DFT results

Formula	Space group	Case	Method	Remark	Result
Cd3S2Se	Fdd2	(010)-oriented surface, 18.8 Å film	DFT-r2SCAN	-	computed electronic band gap 1.6 eV
intermetallic Pt3CuAl2	P4/mmm	(110)-oriented surface, 6.0 Å film	DFT-r2SCAN	doubtful	electronic DOS in a window of about ±0.2 eV centered on the Fermi energy 0.457 states/eV per atom
intermetallic ZrCo2Ni4	I4/mmm	-	PET-OMat-S (machine-learned potential)	without LO-TO splitting	top zone-centre optical mode 322 cm⁻¹
Mg3Pd	P63/mmc	(11-20) surface, 11.5 Å film	DFT-HSE06	doubtful	electronic DOS in a window of about ±0.2 eV centered on the Fermi energy 0.454 states/eV per atom